Simulation summary

- tetragonal Rh3IrAl4 (P4/mmm), -1% biaxial strain in the (110) plane: GGA-PBEsol density of states N(E) averaged over approximately E_F ± 0.2 eV 0.285 states/eV per atom, strain-induced change in total energy 3.580 meV/atom, average in-plane stress (tensile positive) -4.398 GPa